First-principles data

Zr5Sn3N [P63/mcm] was studied in hybrid DFT (HSE06), where its density of states N(E) averaged over approximately E$_F$ ± 0.4 eV equals 0.411 states/eV per atom.
SrCaZr$_2$N$_4$ [Imma, no. 74] was studied in DFT (PBEsol), where its density of states N(E) averaged over approximately E$_F$ ± 0.4 eV equals 0.193 states/eV per atom.